Q: What does r2SCAN give for orthorhombic Sm4EuNi3C (#59)?
A: The V/N is 23 Å³/atom.

Task: estimate the r²SCAN+rVV10 result for monoclinic NiHf2GeTe5 (#6).
Answer: formation energy -0.7 eV atom⁻¹

Task: estimate the r²SCAN+U result for orthorhombic Mn5SiO12 (#65).
Answer: largest local moment 2.52 μB, magnetization 0.00 T and energetic preference for ferromagnetism over the lowest-lying alternative ordering -31 meV per magnetic atom

Task: estimate the PBE0 result for monoclinic Mo2O5 (#15).
Answer: V/N 15 Å³/atom

Q: What does r²SCAN+U give for MnIr2O5 (P42/mnm)?
A: The largest local moment is 4.26 μB, the magnetization is 0.40 T, the magnitude of the spin polarization at the Fermi level is 51 % and the energetic preference for ferromagnetism over the lowest-lying alternative ordering is -37 meV per magnetic atom.

Task: estimate the r2SCAN result for Li9Ca2AlNF13 (I4mm).
Answer: V/N 9 Å³/atom

Q: What does r2SCAN give for orthorhombic CaHfO (#59) (remark: the magnetic order is undecided)?
A: The largest local moment is 0.10 μB, the magnetization is 0.01 T and the magnitude of the spin polarization at the Fermi level is 8 %.

Task: estimate the r2SCAN result for monoclinic Yb2MnFeO6 (#14).
Answer: formation energy -2.7 eV atom⁻¹

Task: estimate the r2SCAN result for Ga4Ge3 (P-4m2).
Answer: formation energy 0.1 eV atom⁻¹

Task: estimate the DD-RSH-CAM with spin-orbit coupling result for rhombohedral Bi2O3 (#167).
Answer: computed excess of the smallest direct bandgap over the fundamental bandgap at the DD-RSH-CAM level 0.37 eV

Task: estimate the HSE06 fit to orders, Monte Carlo result for tetragonal TaMoO4 (#109) (transition: Néel).
Answer: antiferromagnetic ordering temperature T_N by HSE06 total-energy mapping 32 K

Q: What does r2SCAN give for tetragonal SrOs2As2 (#139)?
A: The bulk modulus B is 90 GPa.

Task: estimate the r²SCAN+rVV10 result for hexagonal Co5Al2Te3 (#194) (remark: the magnetic order is undecided).
Answer: largest local moment 1.86 μB, magnetization 0.45 T, magnitude of the spin polarization at the Fermi level 27 % and energetic preference for ferromagnetism over the lowest-lying alternative ordering 0.0 meV per magnetic atom

Q: What does r²SCAN+U give for orthorhombic Y2MgMoO6 (#59)?
A: The largest local moment is 0.98 μB, the magnetization is 0.00 T and the energetic preference for ferromagnetism over the lowest-lying alternative ordering is -57 meV per magnetic atom.

Task: estimate the r2SCAN result for CaVO2 (R-3m).
Answer: largest local moment 2.12 μB, magnetization 0.00 T and energetic preference for ferromagnetism over the lowest-lying alternative ordering -176 meV per magnetic atom

Task: estimate the HSE06 result for orthorhombic NaLiPdSe2 (#36).
Answer: computed electronic band gap 1.5 eV